DFT results

Formula, Symmetry, Method, Result
"MgNb2O6(110) [Pbcn] on CaNb2O6(010) [Pbcn], lattice match 2", -, r2SCAN+rVV10 with HSE06 band edges, E_v(MgNb2O6) - E_v(CaNb2O6) 0.221 eV; E_c(MgNb2O6) - E_c(CaNb2O6) 0.118 eV
"CaZrO3(010) [Pnma] on SiGe(110) [F-43m], lattice match 2", -, r2SCAN+rVV10 with HSE06 band edges, E_v(CaZrO3) - E_v(SiGe) -3.71 eV; E_c(CaZrO3) - E_c(SiGe) 0.913 eV
Ba2NF(10-14) [R-3m] covered by Sr2ZnN2(001) [I4/mmm], -, r2SCAN+rVV10, work of interfacial separation 1.43 J/m2; shortest interatomic distance across the interface 2.46 angstrom; dipole potential step across the interface -0.419 eV
Fm-3m NaF(100) on I4/mmm Ca4As2O(001), -, r2SCAN+rVV10 with HSE06 band edges, E_v(NaF) - E_v(Ca4As2O) -5.82 eV; E_c(NaF) - E_c(Ca4As2O) 1.15 eV
Bi2GeTe4(0001) [R-3m] covered by PtCoO2(0001) [R-3m], -, r2SCAN+rVV10, shortest interatomic distance across the interface 2.50 angstrom; dipole potential step across the interface 0.742 eV
AlSb(100) [F-43m] covered by YGe3(010) [Cmcm], -, r2SCAN+rVV10, shortest interatomic distance across the interface 2.62 angstrom; dipole potential step across the interface -1.74 eV
NaInS2(10-14) [R-3m] on KLuS2(10-11) [R-3m], -, r2SCAN+rVV10 with HSE06 band edges, E_v(NaInS2) - E_v(KLuS2) -0.430 eV; E_c(NaInS2) - E_c(KLuS2) -0.909 eV
Zr3P, Cmcm, r²SCAN, net spin moment 0.00 μB per atom